Simulation summary

At the r²SCAN+rVV10 level, CsKSiTe2Se in C2/m shows an electric field gradient (EFG) V_zz at cesium nuclei of 5.25 ×10²¹ V/m², an asymmetry parameter of the electric field gradient at Cs of 0.24, a Cs quadrupolar coupling magnitude of 0.435 MHz, a highest pure quadrupole resonance frequency of cesium of 0.093 MHz, an electric field gradient (EFG) V_zz at potassium nuclei of -1.08 ×10²¹ V/m² and an asymmetry parameter of the electric field gradient at K of 0.27.

According to r2SCAN meta-GGA, LaAg2SnGe in I4mm has an electric field gradient (EFG) V_zz at tin nuclei of 8.30 ×10²¹ V/m², an asymmetry parameter of the electric field gradient at Sn of 0.00, an electric field gradient (EFG) V_zz at germanium nuclei of 7.10 ×10²¹ V/m², an asymmetry parameter of the electric field gradient at Ge of 0.00, a Ge quadrupolar coupling magnitude of 33.7 MHz and a highest pure quadrupole resonance frequency of germanium of 5.61 MHz.

According to r2SCAN meta-GGA, SnIn3Pd4Sr2 in P-4m2 has an electric field gradient (EFG) V_zz at strontium nuclei of -0.32 ×10²¹ V/m², an asymmetry parameter of the electric field gradient at Sr of 0.53, a Sr quadrupolar coupling magnitude of 2.38 MHz, a highest pure quadrupole resonance frequency of strontium of 0.387 MHz, an electric field gradient (EFG) V_zz at tin nuclei of -5.50 ×10²¹ V/m² and an asymmetry parameter of the electric field gradient at Sn of 0.00.

At the r²SCAN+U level, NiTe6O13 in R-3 shows an electric field gradient (EFG) V_zz at nickel nuclei of 0.95 ×10²¹ V/m², an asymmetry parameter of the electric field gradient at Ni of 0.00, a Ni quadrupolar coupling magnitude of 3.71 MHz and a highest pure quadrupole resonance frequency of nickel of 1.85 MHz.

At the r2SCAN meta-GGA level, InPt4Ca2Ge3 in P-4m2 shows an electric field gradient (EFG) V_zz at calcium nuclei of 1.14 ×10²¹ V/m², an asymmetry parameter of the electric field gradient at Ca of 0.36, a Ca quadrupolar coupling magnitude of 1.12 MHz, a highest pure quadrupole resonance frequency of calcium of 0.237 MHz, an electric field gradient (EFG) V_zz at indium nuclei of -8.22 ×10²¹ V/m² and an asymmetry parameter of the electric field gradient at In of 0.00.

According to r2SCAN meta-GGA, ZnCa2Ba in Immm has an electric field gradient (EFG) V_zz at barium nuclei of -6.94 ×10²¹ V/m², an asymmetry parameter of the electric field gradient at Ba of 0.18, a Ba quadrupolar coupling magnitude of 39.6 MHz, a highest pure quadrupole resonance frequency of barium of 19.9 MHz, an electric field gradient (EFG) V_zz at calcium nuclei of 1.58 ×10²¹ V/m² and an asymmetry parameter of the electric field gradient at Ca of 0.03.

According to r2SCAN meta-GGA, SnAgY2 in Amm2 has an electric field gradient (EFG) V_zz at silver nuclei of -4.37 ×10²¹ V/m², an asymmetry parameter of the electric field gradient at Ag of 0.75, an electric field gradient (EFG) V_zz at tin nuclei of -4.77 ×10²¹ V/m² and an asymmetry parameter of the electric field gradient at Sn of 0.07.

At the r2SCAN meta-GGA level, PaRb2O4 in I4/mmm shows an electric field gradient (EFG) V_zz at rubidium nuclei of -1.24 ×10²¹ V/m², an asymmetry parameter of the electric field gradient at Rb of 0.00, a Rb quadrupolar coupling magnitude of 3.99 MHz and a highest pure quadrupole resonance frequency of rubidium of 1.99 MHz.